First-principles data

CdV2O5Cl2 (P21/m, monoclinic)
functional: r²SCAN+rVV10
bulk modulus B_0: 30 GPa

SnP2Se2S4 (P1, triclinic)
functional: DD-RSH-CAM with spin-orbit coupling
computed DD-RSH-CAM minimum direct gap minus fundamental gap: 0.27 eV

BeCO3 (P213, cubic)
functional: DD-r²SCANH
offset of the lowest direct gap above the band gap computed with DD-r²SCANH: 0.05 eV

Fe(CN)2 (C2/m, monoclinic)
functional: r2SCAN meta-GGA
volume: 14 A^3/atom

Li2Cu5S5 (P3m1)
functional: r2SCAN meta-GGA
net magnetization: 0.0 μB per atom

ZrTa4C5 (I4/m, tetragonal)
functional: DFT (PBE)
E_form: -0.7 eV/atom

LaPt3O6 (Cmmm)
functional: r2SCAN meta-GGA
volumetric mass density: 10.51 g/cm^3
cohesive energy of the solid: 5.12 eV/atom
D(E_F): 0.275 per eV per atom

Ti2In (P-3m1, trigonal)
functional: r2SCAN meta-GGA
E_form: -0.2 eV/atom

GdAuPb (F-43m, cubic)
functional: r2SCAN meta-GGA
E_form: -0.8 eV/atom

Lu3AuN (Pnma), no spin
functional: r2SCAN meta-GGA
volume: 19 A^3/atom

Li3YCl6 (R3, rhombohedral)
functional: r2SCAN meta-GGA
net magnetization: 0.0 μB per atom

K2Na2PdSe4 (Cmmm)
functional: HSE06 hybrid DFT
computed E_gap: 0.4 eV

CaCr2S4 (Fd-3m, cubic)
functional: r2SCAN meta-GGA
volumetric mass density: 3.09 g/cm^3
ΔE vs. competing phases: 117 meV/atom
cohesive energy of the solid: 4.31 eV/atom

CdZn3S4 (P-43m, cubic)
functional: r²SCAN+rVV10
volume: 21 A^3/atom

LiMnI3 (P6322)
functional: r²SCAN+U+rVV10
volume: 30 A^3/atom

GdPdAl2 (Cmcm)
functional: DFT (PBE)
net magnetization: 1.8 μB per atom

BaPoO3 (R-3c, rhombohedral)
functional: r2SCAN meta-GGA
net magnetization: 0.0 μB per atom

Ge2SeS (P63mc, hexagonal)
functional: r2SCAN meta-GGA
electronic part of the relative permittivity at the r²SCAN level: 13.94

LiSn3 (Pm-3m, cubic)
functional: r2SCAN meta-GGA
E_form: -0.1 eV/atom

double perovskite BaNdCo2O6
functional: DFT (PBE)
volumetric mass density: 7.13 g/cm^3
ΔE vs. competing phases: 104 meV/atom
D(E_F): 0.85 per eV per atom

PrCdSb2 (P4/nmm, tetragonal)
functional: r²SCAN+rVV10
volumetric mass density: 7.57 g/cm^3
ΔE vs. competing phases: 54 meV/atom
D(E_F): 0.58 per eV per atom

Y2Sc6O3 (I4/mmm)
functional: r2SCAN meta-GGA
net magnetization: 0.0 μB per atom

ScCoBi (F-43m, cubic)
functional: r2SCAN meta-GGA
volumetric mass density: 8.52 g/cm^3
cohesive energy of the solid: 4.02 eV/atom
D(E_F): 0.86 per eV per atom

Sc2CI2 (Ibam, orthorhombic)
functional: HSE06 hybrid DFT
computed minimum direct band gap: 2.24 eV